First-principles data

Calculations on CaNiSn (P4/nmm) with r2SCAN meta-GGA yield a DOS near E$_{F}$ (about ±0.2 eV) of 0.701 states/eV per atom.
With MACE-MPA-0+D3(BJ) (machine-learned potential), we obtain for Li$_{2}$Sc$_{2}$SiS$_{6}$ (Cc) (remark: doubtful: it relaxed to a cell whose proportions differ from the given one's by over 8%) an enthalpy of formation of -1.5 eV per atom.
Calculations on Ta$_{3}$Si (I$\bar{4}$) with r2SCAN meta-GGA yield a volumetric mass density of 14.10 g/cc, a ⟨d$_{NN}$⟩ of 2.584 Å, a lattice constant a of 10.26 Å, a c-axis lattice parameter of 5.116 Å and an avg. 1NN shell distance (Ta site) of 2.911 Å. In the lab, Ta3Si (PTi3 type, P42/n) shows a density of 14.11 g/cm³.
Calculations on NaAgC2N2 (R-3m) with DFT (PBEsol) yield an optical constant k at λ = 193 nm of 0.443.
Calculations on GdAlH6 (R-3m) with r2SCAN meta-GGA yield a C$_{44}$ of 40.37 GPa, a maximum spin magnetic moment on a single atom of 6.756 μB, a ν$_{VRH}$ of 0.202, a longitudinal wave velocity of the polycrystalline aggregate of 5.734 km s⁻¹, a polycrystalline transverse sound velocity of 3.503 km s⁻¹ and a θ$_{D}$ from elastic constants of 562.2 K.
Calculations on Mo$_{2}$CrMn (Fm$\bar{3}$m) with DFT (PBEsol) (remark: without LO-TO splitting) yield an ω$_{max}$(Γ) of 260 cm⁻¹.
Calculations on MgVF5 (C2/c) with Hartree-Fock yield a maximum spin magnetic moment on a single atom of 1.901 μB.
With MACE-MPA-0 (machine-learned potential), we obtain for CdHgZnTe3 (P3m1) an enthalpy of formation of -0.4 eV per atom.